First-principles data

Within RPBE ΔSCF on r2SCAN+rVV10 geometries, a surface Ru atom (bonded to H and 9 Ru; 1.2 Å below the adsorbate-free surface's top heavy atom; one of 3 alike) beside intact adsorbed Al(NMe2)3 on (2×2)-O_hcp/Ru(0001) at θ_O = 0.25 (adsorbed at an areal density of 0.99/nm²) (remark: its lab check passed, but had no case like this) is found to have a core-level Ru 3d5/2 binding energy (from the Fermi level, calibrated to one measured line) of 279.61 eV and a core-level Ru 3d5/2 binding-energy shift (relative to the substrate's own line) of -0.39 eV. A surface Ru atom (bonded to H, 6 Al and 4 Ru; level with the adsorbate-free surface's top heavy atom; one of 2 alike) beside reacted HBr (split into Br (on Al and Ru) and H (on Ru)) on bare RuAl(110) surface (adsorbed at an areal density of 1.00/nm²) was studied in RPBE ΔSCF on r2SCAN+rVV10 geometries (remark: its lab check passed, but had no case like this; its calibration, in a metal, may not carry over; other products may be lower), where its core-level Ru 3d5/2 binding energy (from the Fermi level, calibrated to one measured line) equals 278.65 eV.